DFT results

| crystal | space group | functional | hole effective mass (harmonic mean over directions) [m₀] | largest single-site spin moment (m<sub>max</sub>) [μ_B] |
|---|---|---|---|---|
| MnCr2O4 | C2/m | PBEsol | 1.052 | 4.163 |